{"compound": "amorphous In67Si14Sn12W7 oxide", "method": "r2SCAN", "remark": "a learned potential made the glass", "static dielectric constant": 14.1}
{"compound": "amorphous 87.6SiO2-9B2O3-3.4Na2O (mol%)", "method": "r2SCAN", "remark": "a learned potential made the glass", "static dielectric constant": 4.09}
{"compound": "amorphous 48.8Al2O3-27.2CaO-11.2B2O3-12.8SiO2 (mol%)", "method": "r2SCAN", "remark": "a learned potential made the glass", "static dielectric constant": 8.18}
{"compound": "amorphous 57ZnO-43SnO2 (mol%)", "method": "r2SCAN", "remark": "a learned potential made the glass", "static dielectric constant": 14.9}
{"compound": "amorphous Hf60Si40 oxide", "method": "r2SCAN", "remark": "a learned potential made the glass", "static dielectric constant": 11.9}
{"compound": "amorphous 30.7Al2O3-39.2TiO2-19.6HfO2-10.5SiO2 (mol%)", "method": "r2SCAN", "remark": "a learned potential made the glass", "static dielectric constant": 13.8}
{"compound": "amorphous Hf65Ba35 oxynitride with 31% N", "method": "r2SCAN", "remark": "a learned potential made the glass", "static dielectric constant": 17.8}
{"compound": "amorphous Hf58Sc42 oxide", "method": "r2SCAN", "remark": "a learned potential made the glass", "static dielectric constant": 19.2}
{"compound": "amorphous Al95Sr5 oxynitride with 33% N", "method": "r2SCAN", "remark": "a learned potential made the glass", "static dielectric constant": 8.83}
{"compound": "amorphous 70.1SiO2-26.8CaO-3.1P2O5 (mol%)", "method": "r2SCAN", "remark": "a learned potential made the glass", "static dielectric constant": 5.95}
{"compound": "amorphous Ge24Se46S30", "method": "r2SCAN", "remark": "a learned potential made the glass", "static dielectric constant": 6.77}
{"compound": "amorphous 73HfO2-16ZrO2-11BaO (mol%)", "method": "r2SCAN", "remark": "a learned potential made the glass", "static dielectric constant": 20.2}
{"compound": "amorphous Ta70Hf30 oxide", "method": "r2SCAN", "remark": "a learned potential made the glass", "static dielectric constant": 17.9}
{"compound": "amorphous Hf85Pb15 oxide", "method": "r2SCAN", "remark": "a learned potential made the glass", "static dielectric constant": 19.7}
{"compound": "amorphous 63.9Ta2O5-36.1TiO2 (mol%)", "method": "r2SCAN", "remark": "a learned potential made the glass", "static dielectric constant": 19.6}
{"compound": "amorphous Ta36Sr35Hf29 oxide", "method": "r2SCAN", "remark": "a learned potential made the glass", "static dielectric constant": 14.4}
{"compound": "amorphous Ta79Si12La9 oxide", "method": "r2SCAN", "remark": "a learned potential made the glass", "static dielectric constant": 16.2}
{"compound": "amorphous 55In2O3-45HfO2 (mol%)", "method": "r2SCAN", "remark": "a learned potential made the glass", "static dielectric constant": 17.8}
{"compound": "amorphous Si0.89Al0.11O0.514N0.954", "method": "r2SCAN", "remark": "a learned potential made the glass", "static dielectric constant": 7.53}
{"compound": "amorphous Ge25Sb20S55", "method": "r2SCAN", "remark": "a learned potential made the glass", "static dielectric constant": 13.9}
{"compound": "amorphous 49.5In2O3-33.9Ga2O3-16.5HfO2 (mol%)", "method": "r2SCAN", "remark": "a learned potential made the glass", "static dielectric constant": 15.7}
{"compound": "amorphous Hf57Al43 oxynitride with 25% N", "method": "r2SCAN", "remark": "a learned potential made the glass", "static dielectric constant": 16.4}
{"compound": "amorphous Si0.66Ca0.21Y0.13O1.07N0.437", "method": "r2SCAN", "remark": "a learned potential made the glass", "static dielectric constant": 9.74}
{"compound": "amorphous Sb35As20Se45", "method": "r2SCAN", "remark": "a learned potential made the glass", "static dielectric constant": 23.7}